Computed values

According to transition-state theory on HSE06-D3(BJ)//r2SCAN+rVV10 with a ωB97M-V cluster correction, the reaction O-Zr(C5H5)(NMe2)(OH)* + H2O → O-Zr(C5H5)(OH)2* + HNMe2 (co-reactant's ligand exchange; following O-H* + ZrCp(NMe2)3 → O-Zr(C5H5)(NMe2)2* + HNMe2 and then O-Zr(C5H5)(NMe2)2* + H2O → O-Zr(C5H5)(NMe2)(OH)* + HNMe2; the grafted Zr is bonded to one O of the surface) on hydroxylated α-cristobalite SiO₂(101) (single silanols, 4.9 OH/nm²) (computational cell spanning 1.63 nm^2) (remark: r2SCAN+rVV10 missed its lab check on barriers) has a decadic logarithm of the rate of passage over the barrier (s⁻¹ per empty site) starting from gas at 1 Torr and 400 °C of 4.8, a lg(k/s⁻¹) for passage over the barrier from the adsorbed state at 100 °C of 9.0, a lg(k/s⁻¹) for passage over the barrier from the adsorbed state at 200 °C of 10.1, a lg(k/s⁻¹) for passage over the barrier from the adsorbed state at 300 °C of 10.8 and a lg(k/s⁻¹) for passage over the barrier from the adsorbed state at 400 °C of 11.3.